[r2SCAN+U+rVV10] dittmarite-type NH₄NiPO₄·H₂O: Bader volume averaged over N sites = 16.4 Å^3, Bader volume averaged over H sites = 2.2 Å^3, Bader volume averaged over Ni sites = 8.9 Å^3, Bader volume averaged over P sites = 2.8 Å^3, Bader volume averaged over O sites = 14.5 Å^3
[r2SCAN+rVV10] CsPbHgCl₅ (No. 15): Bader volume averaged over Cs sites = 38.6 Å^3, Bader volume averaged over Pb sites = 24.5 Å^3, Bader volume averaged over Hg sites = 25.5 Å^3, Bader volume averaged over Cl sites = 35.3 Å^3
[r2SCAN meta-GGA] Y₂Rh₆B (No. 225): Bader volume averaged over Y sites = 12.7 Å^3, Bader volume averaged over Rh sites = 17.4 Å^3, Bader volume averaged over B sites = 6.3 Å^3
[r2SCAN+rVV10] KNaHgSe₂ (No. 13): Bader volume averaged over K sites = 23.6 Å^3, Bader volume averaged over Na sites = 9.8 Å^3, Bader volume averaged over Hg sites = 32.4 Å^3, Bader volume averaged over Se sites = 44.1 Å^3
[r2SCAN meta-GGA] AcURu₂ (No. 166): Bader volume averaged over Ac sites = 28.4 Å^3, Bader volume averaged over U sites = 22.5 Å^3, Bader volume averaged over Ru sites = 23.5 Å^3
[r2SCAN+U] Cu₃GeO₄ (No. 121): Bader volume averaged over Cu sites = 12.3 Å^3, Bader volume averaged over Ge sites = 7.7 Å^3, Bader volume averaged over O sites = 12.4 Å^3
[r2SCAN+rVV10] InGe₆Se₈ (No. 148): Bader volume averaged over In sites = 16.6 Å^3, Bader volume averaged over Ge sites = 20.0 Å^3, Bader volume averaged over Se sites = 29.9 Å^3
[r2SCAN meta-GGA] Na₃In₂GaO₆ (No. 12): Bader volume averaged over Na sites = 7.9 Å^3, Bader volume averaged over In sites = 11.7 Å^3, Bader volume averaged over Ga sites = 7.5 Å^3, Bader volume averaged over O sites = 14.2 Å^3